Compound  Symmetry  System  Functional  Remark  Result
rhombohedral ZnCr2C  R-3m  -  N12  doubtful: it includes the strain energy of another functional's geometry  ΔE_f -0.1 eV per atom
rhombohedral CdS  R3m  P atom occupying a S lattice site (site 3 of 3), 1 of 12 replaced  PET-OMat-S (machine-learned potential)  -  substitution energy 2.0 eV
MgHg4STe4  I-4m2  (100) surface, 4.5 Å film  HSE06  -  electron affinity 4.1 eV
TiPt7  C2/m  -  rev-vdW-DF2  -  density of states within about 0.4 eV of the Fermi energy 0.842 states/eV per atom
h-BN  P63/mmc  2D slab, N = 2 layers  r2SCAN+rVV10  -  ionization potential (IP) 6.1 eV
triclinic VTeSe4  P-1  2D slab, 1L  LDA  -  electron affinity 5.0 eV
rhombohedral TaS2  R-3m  Pt atom occupying a Ta lattice site, 25% Pt-doped  HSE06  -  density of states within about 0.4 eV of the Fermi energy 0.323 states/eV per atom
orthorhombic Sn4Ru(110) surface  Ccce  11.0 Å thin film  HSE06  -  calculated band gap 0.0 eV
tetragonal BiMg4Rb4As3  I4mm  -  CAM-B3LYP  -  calculated band gap 3.8 eV
hexagonal Cu3Pd3Cr  P63/m  -  PET-OMat-S (machine-learned potential)  not the ground state  ΔE_f 0.0 eV per atom
orthorhombic CrScMgS4  Imma  neutral Cr on the Mg site, pure-element reservoirs, 28-atom supercell  r²SCAN  -  energy of formation 2.1 eV
FrCuO2  Cmcm  -  r2SCAN+D4  doubtful  hole effective mass (harmonic mean over directions) 3.285 m_e
trigonal PtSrPoO6(11-20) surface  P312  10.8 Å thin film  HSE06  -  average nearest-neighbor distance 2.018 Å; film thickness (nucleus to nucleus) 10.05 Å; separation of the closest pair of atoms 1.843 Å
MgCdZn2Se4  Pmm2  Hg substituting for Mg, 1 in 4  LDA  doubtful: it includes the strain energy of another functional's geometry  substitution energy 2.1 eV
monoclinic CuPt3  C2/m  -  HSE06  -  density of states within about 0.4 eV of the Fermi energy 0.710 states/eV per atom
La8Ir3  R-3  -  PBEsol  -  ΔE_f -0.4 eV per atom
NaP  -  (001) thin film, with a thickness of about 10 Å  PBEsol  -  ionization potential (IP) 2.7 eV
trigonal BeMgSe2(11-20) surface  P3m1  11.6 Å thin film  r²SCAN  -  surface energy 0.3 J/m²
trigonal Fe6BSi2  P31m  -  r²SCAN  -  a-axis lattice constant 6.158 Å; c-axis lattice parameter 2.930 Å
rhombohedral Ga8P7As  R3  neutral P vacancy (site 1 of 3), pure-element reservoirs, 32-atom supercell  r2SCAN+SOC  doubtful: it includes the strain energy of another functional's geometry  energy of formation 2.7 eV
ScSi  Pnma  (001) surface, 5.3 Å film  r²SCAN  -  density of states within about 0.2 eV of the Fermi energy 1.090 states/eV per atom
AuAsTe  Pca21  sheet, 1 layer  r2SCAN+D3(BJ)  -  ΔE_f 0.1 eV per atom
orthorhombic Bi2SeO6(110) surface  Ccce  8.0 Å thin film  HSE06  -  electron affinity 3.5 eV
Hg2ZnSTe2  P3m1  Cu substituting for Hg (next to 4 Te), 1 in 8  TPSSh  doubtful: the k-mesh, or the interpolation on it, may be too coarse  net spin magnetisation per cell 0.001 μB; highest spin moment of any atom 0.000 μB